Simulation summary

BaYLiSe3 (No. 11) by MACE-MPA-0 (machine-learned potential) → volume per atom 28 Å^3/atom
FeCo2PtN (P4/mmm) by DFT (LDA) → density of states within about 0.2 eV of the Fermi energy 0.993 states/eV per atom, spin polarization near the Fermi level -42.92 %, largest local spin magnetic moment μ_spin 2.352 Bohr magnetons
TaTi2SiC4 (P3m1), -4.5% biaxial strain in the (10-10) plane by hybrid DFT (HSE06) → theoretical bandgap 0.0 eV
TaTiNbMo3 (No. 8) by DFT-PBEsol → volume per atom 16 Å^3/atom
LiVBr4 (P2/m), spins 120° spiral by r2SCAN+rVV10 → largest local spin magnetic moment μ_spin 1.805 Bohr magnetons, E − E(FM start) -2.421 meV per V atom
Rb5CuBiSb (No. 160) by hybrid DFT (HSE06) → volume per atom 42 Å^3/atom
Li2Sn3GeTe6 (No. 12) by DFT (r2SCAN) → density of states within about 0.4 eV of the Fermi energy 0.338 states/eV per atom
RuGaH6 (No. 148) by DFT (r2SCAN) → net magnetization 0.1 μB/atom
TaTi2Si2C5 (No. 156) by AM05 → volume per atom 12 Å^3/atom
Mg4Sc6HfZr (No. 139), under biaxial strain of -2% in the (001) plane by HISS (remark: doubtful) → elastic strain energy 3.344 meV atom⁻¹
Ta2W3C2N3 (No. 38), under biaxial strain of -4.5% in the (010) plane by DFT (r2SCAN) → theoretical bandgap 0.0 eV
SnHg4Se2Te3 (No. 160) by DFT-PBEsol → theoretical bandgap 0.0 eV
Ag3Sn (No. 225) by WC → density of states within about 0.2 eV of the Fermi energy 0.221 states/eV per atom, average Fermi velocity 11.67 10⁵ m/s
TiV3C3 (R3m), +3% biaxial strain in the (0001) plane by CHGNet 0.3.0 (machine-learned potential) → volume per atom 11 Å^3/atom
Na2HgSnSSe3 (Cm) by hybrid DFT (HSE06) → theoretical lowest direct bandgap 1.653 eV
Fe4PtNi (No. 191), under biaxial strain of +2% in the (0001) plane by DFT (LDA) → net magnetization 1.5 μB/atom